Computed values

crystal & space group & theory & spacing between the uppermost valence band and the next one of like spin [eV] \\
\hline
NaTl$_3$MnCl$_6$ & R$\bar{3}$c, no. 167 & r2SCAN+U+rVV10 & 0.00 \\
CdRuCl6 & C2/m & r2SCAN+rVV10 & 0.58 \\
RbBa2RuO5 & Immm & r2SCAN & 0.00 \\
MnSc2TiO6 & R3 & r2SCAN+U & 0.00 \\
hexagonal NiSe & P63/mmc & r2SCAN & 0.00 \\
Cs$_2$Na$_2$NpS$_4$ & C2/m, no. 12 & r2SCAN+rVV10 & 0.05 \\
C$_{15}$H$_{17}$ClCuN$_2$O$_2$ & P$\bar{1}$, no. 2 & r2SCAN+rVV10 & 0.01 \\
NaPd(SO4)2 & C2/m & r2SCAN & 0.31 \\
Ca$_4$RuO$_6$ & R$\bar{3}$c, no. 167 & r2SCAN & 0.72 \\
Cs$_2$YNpS$_4$ & P2/m, no. 10 & r2SCAN+rVV10 & 0.02 \\
K$_4$IrO$_4$ & C2/m, no. 12 & r2SCAN & 0.52 \\
K2Gd4Cu4S9 & C2/m & r2SCAN & 0.00 \\
Sc$_2$V$_3$O$_8$ & P$\bar{1}$, no. 2 & r2SCAN+U & 0.08 \\
BaCrIO$_6$ & P312, no. 149 & r2SCAN & 0.01 \\
Y$_4$MnOS$_6$ & P6$_3$mc, no. 186 & r2SCAN & 0.00 \\
La$_5$Tc$_2$O$_{12}$ & C2/m, no. 12 & r2SCAN & 0.01 \\
MgFeO(PO$_4$) & Cc, no. 9 & r2SCAN+U & 0.00 \\
Sr$_2$Fe$_2$O$_5$ & Pbam, no. 55 & r2SCAN+U & 0.00 \\
CaPd$_2$F$_8$ & C2/m, no. 12 & r2SCAN & 0.00 \\
triuranium octoxide & Cmmm, no. 65 & r2SCAN+U & 0.00 \\
ZnNiF$_4$ & Cmmm, no. 65 & r2SCAN+U & 0.22 \\
Tl$_2$Mn$_3$Br$_8$ & C2/m, no. 12 & r2SCAN+U+rVV10 & 0.01 \\
Cs$_2$OsS$_4$ & P2$_1$/m, no. 11 & r2SCAN+rVV10 & 0.00 \\
Ba$_2$PaVO$_6$ & Fm$\bar{3}$m, no. 225 & r2SCAN & 0.00 \\